Calculated properties

Formula & Space group & Case & Theory & Remark & Result \\
\hline
(110) Ce$_3$Tl$_5$ surface & No. 63 & terminated by half a plane of Tl over Ce & r2SCAN & - & outer atoms move out from slab middle (Tl) -0.24 Å \\
TaNiB & Cmcm & (100) surface, ending in TaNiB over TaNiB & r2SCAN & - & outer atoms move out from slab middle (B) -0.10 Å; outer atoms move out from slab middle (Ta) -0.08 Å; outer atoms move out from slab middle (Ni) -0.13 Å \\
(100) rocksalt lanthanum phosphide surface & - & terminated by LaP over LaP & r2SCAN+rVV10 & - & outer atoms move out from slab middle (La) -0.08 Å; outer atoms move out from slab middle (P) -0.05 Å \\
(001) X2-erbium monosilicate surface & No. 15 & terminated by Er over O, O, O, Er and 2 O & r2SCAN & - & outer atoms move out from slab middle (Er) -0.42 Å \\
(111) BaSeF surface & No. 12 & terminated by Se over F & r2SCAN+rVV10 & - & outer atoms move out from slab middle (Se) 0.07 Å \\
CdSe & Fm-3m & (311) surface, ending in half a plane of Se over Cd & r2SCAN & - & outer atoms move out from slab middle (Se) 0.18 Å \\
(101) LaOs$_2$Si$_2$ surface & No. 139 & terminated by Si over Os & r2SCAN & - & outer atoms move out from slab middle (Si) 0.06 Å \\
(100) NiIr surface & No. 12 & terminated by NiIr over NiIr & r2SCAN & - & outer atoms move out from slab middle (Ir) -0.07 Å; outer atoms move out from slab middle (Ni) -0.02 Å \\
(100) Eu$_2$PdH$_4$ surface & No. 62 & terminated by half a plane of Eu$_2$H$_2$ over Eu, 3 H, Pd, Pd, 3 H, Eu and Eu$_2$H$_2$ & r2SCAN & The ionisation energy lies outside the usual range, so it may be wrong & outer atoms move out from slab middle (H) -0.10 Å; outer atoms move out from slab middle (Eu) -0.28 Å \\
Ho$_2$O$_2$S (holmium oxysulfide) & No. 164 & (0001) facet, terminated by O over Ho & r2SCAN & - & outer atoms move out from slab middle (O) 0.01 Å \\
TmN (thulium nitride) & No. 225 & (210) facet, terminated by TmN over TmN & r2SCAN & - & outer atoms move out from slab middle (Tm) -0.11 Å; outer atoms move out from slab middle (N) -0.15 Å \\
Cu(OH)F & P21/c & (010) surface, ending in CuF over OH & r2SCAN+rVV10 & - & outer atoms move out from slab middle (Cu) -0.16 Å; outer atoms move out from slab middle (F) 0.02 Å \\
(131) Fe$_3$Ni$_2$Pd surface & No. 65 & terminated by Fe$_3$Ni$_2$Pd over Fe$_3$Ni$_2$Pd & r2SCAN & - & outer atoms move out from slab middle (Fe) -0.01 Å; outer atoms move out from slab middle (Ni) -0.10 Å; outer atoms move out from slab middle (Pd) 0.05 Å \\
Y2Mg3Ag2 & C2/m & (001) surface, ending in Mg over Y & r2SCAN & - & outer atoms move out from slab middle (Mg) -0.09 Å \\
(100) TbNiGa surface & No. 62 & terminated by Tb over Ga & r2SCAN & - & outer atoms move out from slab middle (Tb) -0.22 Å \\
(001) Sr$_2$ZnSbN surface & No. 11 & terminated by Sr over Sb & r2SCAN+rVV10 & - & outer atoms move out from slab middle (Sr) -0.14 Å \\